DFT results

1. a-InGaZnO₄ cooled at a rate of 270 × 10¹² K/s, O atom (bonded to 1 In and 2 Ga at 1.87 to 2.27 Å), defect-free, quenched sample 2: HSE06 on r2SCAN geometries (remark: such values missed their lab check; a learned potential made the glass) ¹⁷O QCC (C_Q) 3.69 MHz